First-principles data

Compound & Space group & Case & Method & Remark & Result & measured \\
\hline
TiMn2S6 & P-3m1 & - & rVV10 & - & formation energy -0.95 eV per atom & - \\
AgCu & Pmma & - & PBEsol & - & density of states within about 0.2 eV of the Fermi level 0.321 states/eV per atom; mean Fermi velocity 9.960 10⁵ m/s; shear modulus (Hill average) 25.58 GPa; Young's modulus (Hill average) 72.27 GPa; Drude plasma energy (mean over directions) 8.631 eV; resistivity times mean free path, ρλ (mean over directions) 7.720 10⁻¹⁶ Ω m² & - \\
CsRbHgTe & F-43m & - & WC & - & bulk modulus 14 GPa & - \\
Gd2Si2O7 (gadolinium disilicate) & C2/m & (100) plane strained biaxially by +1.5%, remaining dimensions unchanged & rigid-ion Morse (force field) & - & lowest optical phonon at the zone centre (negative if imaginary) 90.32 cm⁻¹ & - \\
LaPdGa2Si & Imm2 & - & WC & doubtful: it includes the strain energy of another functional's geometry & formation energy -0.76 eV per atom & - \\
GaAl3As2PSb & Pm & +0.5% biaxial strain parallel to (001) & HSE06 & - & lowest optical phonon at the zone centre (negative if imaginary) 60.29 cm⁻¹ & - \\
BaAl2O4 (barium aluminum oxide) & C2 & -3.6% axial strain in the [001] direction & r2SCAN & - & lowest optical phonon at the zone centre (negative if imaginary) 59.05 cm⁻¹; mean electronic relative permittivity 2.866; long-wavelength refractive index (mean over directions) 1.693 & unstrained BaAl2O4 (P63): refractive index = 1.683 (at 589 nm) \\
MgC2 & P42/mnm & - & rVV10 & - & lowest optical phonon at the zone centre (negative if imaginary) -100.1 cm⁻¹ & - \\